Simulation summary

Q: What does PBE+D3(BJ) give for a sheet of W3S4Se2 in Cm (2 layers)?
A: The cleaving energy is 0.60 J/m².